Computed values

Ni4In5Sn3 in P-43m
functional: OFR2
remark: doubtful
energy of mixing from NiSn2 and NiIn2 in the Fm-3m structure: -25.14 meV/atom